crystal; space group; functional; vibrational Helmholtz energy A_vib at 50 K [meV atom⁻¹]; vibrational Helmholtz energy A_vib at 100 K [meV atom⁻¹]; vibrational Helmholtz energy A_vib at 200 K [meV atom⁻¹]; vibrational Helmholtz energy A_vib at 298 K [meV atom⁻¹]; vibrational Helmholtz energy A_vib at 600 K [meV atom⁻¹]; vibrational Helmholtz energy A_vib at 1000 K [meV atom⁻¹]
Ag₂Al₂Te₃Se; C2, no. 5; r2SCAN+rVV10; 26; 19; -7; -44; -200; -468